First-principles data

## Ga$_{2}$O$_{3}$ with an amorphous structure, one Ar atom, at one cell's bottleneck, in a ring of 5 Ga and 5 O atoms, centred 1.69 Å from the nearest atom of the undisturbed glass, closest contact Ar to O 2.38 Å, at the transition state
r2SCAN+rVV10 results
remark: a learned potential made the glass; bonds of the glass change
Bader charge of Ar: -0.03 e
largest displacement of an atom of the glass: 1.14 Å
strain energy of the glass: 2.01 eV
strain energy that stays once the gas is removed: 0.58 eV

## TaC (space group #225), Ar bound to the Ta vacancy, Ar adjacent to 6 C and 12 Ta
r2SCAN results
Bader charge of Ar: -0.18 e
Bader volume of Ar: 13.3 Å³